At the r2SCAN level, orthorhombic Ca-Ag-Zn compound CaAg₂Zn (Cmcm) shows a mean atoms-in-molecules (AIM) basin volume for Ca of 15.0 Å³, a mean atoms-in-molecules (AIM) basin volume for Ag of 25.7 Å³ and a mean atoms-in-molecules (AIM) basin volume for Zn of 19.4 Å³.